Computed values

- MnRu3Al2 [P4/mmm]: SevenNet-l3i5 (machine-learned potential) (remark: not the ground state) lowest optical-branch frequency at the BZ center (negative for an imaginary mode) 67.44 cm^-1
- Ag3Cd2PO6 [C2/m]: PBEsol lowest optical-branch frequency at the BZ center (negative for an imaginary mode) 19.59 cm^-1
- Fe3Pt2 [P63/mmc]: PBEsol lowest optical-branch frequency at the BZ center (negative for an imaginary mode) 29.46 cm^-1
- HfTiAg3 [P4mm]: PET-OMat-S (machine-learned potential) lowest optical-branch frequency at the BZ center (negative for an imaginary mode) 50.93 cm^-1
- Rh5Ni [P4/mmm]: PET-OMat-S (machine-learned potential) lowest optical-branch frequency at the BZ center (negative for an imaginary mode) 94.40 cm^-1
- Pt2Se3 [R-3m]: rVV10 lowest optical-branch frequency at the BZ center (negative for an imaginary mode) 56.96 cm^-1
- Cd3In [Pm-3m]: r2SCAN lowest optical-branch frequency at the BZ center (negative for an imaginary mode) 56.38 cm^-1
- Sr2MnO3 [C2/c]: rigid-ion Morse (force field) (remark: not the ground state) lowest optical-branch frequency at the BZ center (negative for an imaginary mode) 36.36 cm^-1
- Mn2Fe3Pt2Ni3 [P4/mmm]: PET-OMat-S (machine-learned potential) (remark: not the ground state) lowest optical-branch frequency at the BZ center (negative for an imaginary mode) 48.38 cm^-1
- Ca2IrBiO6 [R-3]: MACE-MPA-0 (machine-learned potential) lowest optical-branch frequency at the BZ center (negative for an imaginary mode) 113.2 cm^-1
- UNiBi2 [P4/nmm]: PET-OMat-S (machine-learned potential) (remark: not the ground state) lowest optical-branch frequency at the BZ center (negative for an imaginary mode) 31.44 cm^-1
- Lu6Zn4CdSi [Cmmm]: PET-MAD-S 1.6 (machine-learned potential) lowest optical-branch frequency at the BZ center (negative for an imaginary mode) 48.94 cm^-1
- Zr4C2AsO [R-3m]: SevenNet-l3i5 (machine-learned potential) lowest optical-branch frequency at the BZ center (negative for an imaginary mode) 61.83 cm^-1
- La2Sb2Te3 [R-3m]: LDA lowest optical-branch frequency at the BZ center (negative for an imaginary mode) 29.85 cm^-1
- C4H3N3 [Pc]: rVV10 lowest optical-branch frequency at the BZ center (negative for an imaginary mode) 67.62 cm^-1
- Ba4SrCdN2Bi2 [Cmmm]: SevenNet-0 (machine-learned potential) lowest optical-branch frequency at the BZ center (negative for an imaginary mode) 34.59 cm^-1
- SrCoZnGa2 [P4/mmm]: MACE-MPA-0 (machine-learned potential) lowest optical-branch frequency at the BZ center (negative for an imaginary mode) 34.47 cm^-1
- C26H18Se2 [P-1], under an applied pressure of 2 GPa: HSE06+D3(BJ) (remark: doubtful: the cell isn't fully relaxed) lowest optical-branch frequency at the BZ center (negative for an imaginary mode) 41.57 cm^-1
- hafnium oxysulfide (HfOS) [P213], uniaxial [001] strain of -1.5%: PBEsol lowest optical-branch frequency at the BZ center (negative for an imaginary mode) 102.8 cm^-1, orientationally averaged electronic relative permittivity εr,∞ 7.353, zero-frequency electronic refractive index (directional average) 2.712
- Pt2NbGe2 [I4/mmm]: HSE06 lowest optical-branch frequency at the BZ center (negative for an imaginary mode) -60.82 cm^-1
- Rb2NbVS4 [P-6m2]: r2SCAN lowest optical-branch frequency at the BZ center (negative for an imaginary mode) 55.26 cm^-1
- Ir6InAl [P4/mmm]: MACE-MPA-0 (machine-learned potential) lowest optical-branch frequency at the BZ center (negative for an imaginary mode) 67.91 cm^-1
- CuYS2 [P-4m2]: PET-OMat-S (machine-learned potential) lowest optical-branch frequency at the BZ center (negative for an imaginary mode) 56.59 cm^-1
- potassium ytterbium diselenide (KYbSe2) [P63/mmc]: PBEsol lowest optical-branch frequency at the BZ center (negative for an imaginary mode) 31.84 cm^-1, orientationally averaged electronic relative permittivity εr,∞ 5.706, zero-frequency electronic refractive index (directional average) 2.389, extraordinary minus ordinary refractive index -0.335